transition-state theory on ωB97M-V//r2SCAN+rVV10 run on amorphous SiO2 with 4.1 OH per nm², reaction O-H* + O-GaMe2* → (O)2GaMe* + CH4 (later ligand exchange; following O-H* + GaMe3 → O-GaMe2* + CH4; the grafted Ga is bonded to one O and one OH of the surface), 1.45 nm² cell (remark: r2SCAN+rVV10 missed its lab check on barriers; one patch of a glass that a learned potential made) finished: log10 of the rate constant of crossing the barrier in s⁻¹ (100 °C) = -4.9, log10 of the rate constant of crossing the barrier in s⁻¹ (200 °C) = -1.1, log10 of the rate constant of crossing the barrier in s⁻¹ (300 °C) = 1.3, log10 of the rate constant of crossing the barrier in s⁻¹ (400 °C) = 3.0